When polar orthorhombic ZrO2 (space group 29) with a cation-site Sn fraction of 3.12% (fully relaxed Zr31SnO64 supercell, one special quasi-random structure) is calculated with DFT (PBEsol) (remark: not checked against measurements), the cell length a is 5.260 Å, the unit-cell parameter b is 5.050 Å and the unit-cell parameter c is 5.072 Å.

When polar orthorhombic (Pca21) HfO2 with Y on 6.25% of the cation sites and Ta on 6.25% of the cation sites (stress-free, one quasi-random Hf28Y2Ta2O64 cell) is calculated with DFT-LDA (remark: not checked against measurements), the cell length a is 5.189 Å, the unit-cell parameter b is 4.989 Å and the unit-cell parameter c is 5.009 Å.